Within PBEsol + a Boltzmann size-effect model, CsCl-type AlPd (grain-boundary-free, perfectly rough surfaces (p = 0), orientationally averaged) (remark: not checked against measurements; its bulk resistivity comes from a calculation that missed its lab check) is found to have a square-wire resistivity at 295 K and 5 nm linewidth of 24.7 μΩ cm, a square-wire resistivity at 295 K and 10 nm linewidth of 16.4 μΩ cm, a square-wire resistivity at 295 K and 20 nm linewidth of 12.1 μΩ cm and a square-wire resistivity at 295 K and 50 nm linewidth of 9.40 μΩ cm.